Computed values

crystal	case	theory	remark	QTAIM (Bader) charge of the reacting B atom at the transition state [e]
β-Si₃N₄(0001) surface with 6.0 NH₂/nm² and 6.0 NH/nm²	reaction N-H* + B2H6 → N-B2H5* + H2 (first ligand exchange), 1.50 nm² supercell	r2SCAN+rVV10	other bonds change too; the saddle covers only a later part of the step	2.02